[SevenNet-0 (machine-learned potential)] BiF₄Tl (P4̄2₁m): energy of formation = -2.20 eV/atom